formula; space group; case; theory; result; experiment
Hg2GeSiP4; I-4; -; DFT-r2SCAN; total magnetic moment per atom 0.00 Bohr magnetons per atom; -
DyNi4P2; No. 136; -; DFT-r2SCAN; "G 85 GPa; tensile modulus 221 GPa"; -
W2GaC; No. 194; -; DFT-r2SCAN; "current spin polarisation (positive for majority spin) 0.00 %; lowest plasma frequency ω_p along any direction 4.34 eV; largest plasma energy ħω_p along any direction 6.61 eV; resistivity–MFP product 8.9 10⁻¹⁶ Ω m²; best-axis ρλ product 7.3 10⁻¹⁶ Ω m²; ρλ along the worst axis 15.1 10⁻¹⁶ Ω m²"; -
Nb4NiGe; No. 97; -; DFT-r2SCAN; mean atomic volume 16.3 Å^3/atom; -
CaSnN2; No. 33; -; DFT-HSE06; total magnetic moment per atom 0.00 Bohr magnetons per atom; -
Mg4Au2In5; No. 10; (001)-oriented surface; DFT-r2SCAN; γ_surf 0.68 J/m^2; -
KIrSe2; No. 166; -; DFT-r2SCAN; "ρ_calc 7.06 g/cm^3; formation energy ΔE_cp relative to the most competing phases -12 meV per atom; cohesive energy 4.03 eV atom⁻¹"; -
TiTaSi; No. 69; -; DFT-r2SCAN; "width of the hyperbolic energy window 0.00 eV; CIELAB chroma C*_ab 2; L* 77.6; colour coordinate a* 2; b* 1; minimum plasma frequency over polarization directions 3.00 eV"; -
Ta3WTe2S6; Imm2; -; rev-vdW-DF2; total magnetic moment per atom 0.00 Bohr magnetons per atom; -
corundum (Al2O3); -; -; r²SCAN+rVV10; K_0 259 GPa; bulk modulus = 257 GPa (corundum, 298 K, isothermal, K' fixed at 4)
La6BO6N3; No. 63; -; DFT-r2SCAN; total magnetic moment per atom 0.00 Bohr magnetons per atom; -
Ni2GaSbO6; No. 146; -; r²SCAN+DMFT at 600 K with no U on the anions, paramagnetic, at long wavelengths; long-wavelength refractive index from DMFT 2.124; -
Ca2P2Se6; P21/c; temperature: 600, carriers: electrons, doping: 19; r²SCAN's bands with HSE06's correction to the gap (with spin-orbit coupling); calculated E_gap with SO coupling 3.16 eV; -
NaBa3Ru2O9; P63/mmc; (0001) surface; DFT-r2SCAN; work function Φ 3.17 eV; -
Nb4AlC2; No. 194; start: r²SCAN; G0W0@r²SCAN; "G0W0 electron lifetime at 2 eV 6.9 fs; G0W0 electron inelastic mean free path at 2 eV 2.8 nm; G0W0 hole lifetime at 2 eV 5.7 fs; inelastic mean free path (IMFP) of 2 eV holes from G₀W₀ 1.4 nm"; -
La3Mg7In4; No. 12; -; r²SCAN+rVV10, with independent particles; "film extinction coefficient at 193 nm 1.87; n_film(193 nm) 0.55; absorber thickness for OD = 3 at λ = 193 nm 63 nm"; -